[vdW-DF2] As2Se3 [P-3m1], at 1 GPa: computed direct gap E_g,dir = 0.365 eV; vs lab value: As2Se3 (phase not stated) at ambient pressure: smallest direct gap = 2.0 eV (single crystal, 300 K, optical absorption)